| formula | space group | theory | remark | energy of mixing from MoTe2 and WTe2 in the P-6m2 structure [meV/atom] |
|---|---|---|---|---|
| ordered Mo0.5W0.5Te2 | No. 25 | SCAN | doubtful: it includes the strain energy of another functional's geometry | -1.428 |
| ordered Mo0.25W0.75Te2 | No. 187 | HSE06 | doubtful: it includes the strain energy of another functional's geometry | -1.123 |